Computed values

According to r2SCAN, Al2Ca3O6 (space group #139) has an Al–O nearest-neighbor distance of 1.78 Å and a Ca–O nearest-neighbor distance of 2.27 Å.

At the r2SCAN level, X2-Lu2SiO5 (space group C2/c) shows a Si–O nearest-neighbor distance of 1.62 Å and a Lu–O nearest-neighbor distance of 2.15 Å.

At the r2SCAN level, SrZnOS (space group P63mc) shows a Zn–O nearest-neighbor distance of 1.89 Å, a Sr–O nearest-neighbor distance of 2.39 Å and a Zn–S nearest-neighbor distance of 2.41 Å.

According to r2SCAN+U, La4Ni3O10 (space group I4/mmm) has a Ni–O nearest-neighbor distance of 1.90 Å and a La–O nearest-neighbor distance of 2.38 Å.

At the r2SCAN+rVV10 level, S3TeTl2 (space group #62) shows a Te–S nearest-neighbor distance of 2.38 Å and a Tl–S nearest-neighbor distance of 3.06 Å.

At the r2SCAN level, C3In2N6 (space group #167) shows a C–N nearest-neighbor distance of 1.22 Å and an In–N nearest-neighbor distance of 2.21 Å.

At the r2SCAN+rVV10 level, CrCu2S4 (space group #121) shows a Cr–S nearest-neighbor distance of 2.12 Å and a Cu–S nearest-neighbor distance of 2.25 Å.

At the r2SCAN level, Np(P2S6)2 (space group I41/a) shows a P–S nearest-neighbor distance of 1.99 Å and a Np–S nearest-neighbor distance of 2.82 Å.